Calculated properties

crystal & case & functional & remark & spacing between cation layers 7 and 8 (counted from the face with the higher vacuum level) [Å] \\
\hline
a free-standing (110) film of 8 cation layers cut from monoclinic (P21/c) Hf0.5Zr0.5O2 & Hf and Zr in alternate planes, at +1.5% biaxial strain, bare & r2SCAN+rVV10 & not checked against measurements & 1.223 \\